defect chalcopyrite HgAl2Te4 by r²SCAN+rVV10 and r²SCAN -> wavenumber of the most intense infrared band 319 cm^-1, integrated molar absorption coefficient of the strongest IR band 552 km/mol, summed IR intensity ΣI_IR 1786 km/mol, wavenumber of the highest-lying longitudinal polar phonon 338 cm^-1
C2H4CuN8O2 (P-1) by r²SCAN+rVV10 and HSE06 -> wavenumber of the most intense infrared band 3323 cm^-1, integrated molar absorption coefficient of the strongest IR band 3055 km/mol, summed IR intensity ΣI_IR 13057 km/mol, wavenumber of the highest-lying longitudinal polar phonon 3378 cm^-1
orthorhombic Br4 Cs2 Mn1 (Pnma, No. 62) by r²SCAN+U+rVV10 and HSE06 -> wavenumber of the most intense infrared band 235 cm^-1, integrated molar absorption coefficient of the strongest IR band 96.4 km/mol, summed IR intensity ΣI_IR 441 km/mol, wavenumber of the highest-lying longitudinal polar phonon 254 cm^-1
ZnSe (P63mc) by r2SCAN meta-GGA -> wavenumber of the most intense infrared band 205 cm^-1, integrated molar absorption coefficient of the strongest IR band 214 km/mol, summed IR intensity ΣI_IR 343 km/mol, wavenumber of the highest-lying longitudinal polar phonon 249 cm^-1; vs experimental value: ZnSe (phase not stated): zone-centre LO phonon = 31.7 meV (90 to 250 K)